Calculated properties

Calculations on an isolated sheet of H$_{2}$Al$_{2}$S$_{3}$O with DFT (PBEsol) yield a geometric thickness (center to center of the outermost atoms) of 5.449 Å, an a of 3.255 Å, a b lattice parameter of 4.991 Å, an average distance from O to the nearest atom of 1.789 Å and an average distance from S to the nearest atom of 1.677 Å.

Calculations on a neutral S-on-Sn antisite defect ($\mathrm{S_{Sn}}$) in a sheet of SnS$_{2}$ (36-atom supercell) with DFT (PBEsol) yield a geometric thickness (center to center of the outermost atoms) of 2.941 Å, an average outward displacement of the defect's nearest neighbors of -0.124 Å and a max. displacement of host atoms of 0.131 Å.

Calculations on a neutral vacant W site ($\mathrm{Vac_{W}}$) in a sheet of WS$_{2}$ (36-atom supercell) with DFT (PBEsol) yield a geometric thickness (center to center of the outermost atoms) of 3.136 Å, an average outward displacement of the defect's nearest neighbors of 0.033 Å and a max. displacement of host atoms of 0.055 Å.

With DFT (PBE), we obtain for a neutral vacant Te site ($\mathrm{Vac_{Te}}$) (site 2 of 3) in a sheet of Sb$_{4}$S$_{3}$Te$_{3}$ (20-atom supercell) a geometric thickness (center to center of the outermost atoms) of 7.158 Å, an average outward displacement of the defect's nearest neighbors of -0.125 Å and a max. displacement of host atoms of 0.515 Å.

Calculations on a (100) film of CsHF2 (about 9 Å thick (on the ordered crystal's own axes), with Cl for the outermost F) with DFT (PBEsol) yield a geometric thickness (center to center of the outermost atoms) of 8.698 Å and a nearest-neighbor distance between a substituted site and the rest of the film of 1.624 Å.

With DFT (PBEsol), we obtain for I replacing Se ($\mathrm{I_{Se}}$) (next to 2 Sn and 1 Ti) in a sheet of ZrTiSnSe$_{6}$ (dopant: I, 8.33%) a geometric thickness (center to center of the outermost atoms) of 3.555 Å, a mean distance between the dopant and its 3 nearest neighbours of 3.008 Å and a per-atom area change ΔA/A$_{0}$ of 1.457 %.

With DFT (PBEsol), we obtain for a neutral Te vacancy in a sheet of Al2TeSe (36-atom cell) a geometric thickness (center to center of the outermost atoms) of 5.451 Å, an average outward displacement of the defect's nearest neighbors of -0.407 Å and a max. displacement of host atoms of 0.503 Å.

With DFT (PBEsol), we obtain for a neutral S-on-Se antisite defect ($\mathrm{S_{Se}}$) in a sheet of NbSSe (36-atom supercell) a geometric thickness (center to center of the outermost atoms) of 3.308 Å, an average outward displacement of the defect's nearest neighbors of -0.028 Å and a max. displacement of host atoms of 0.068 Å.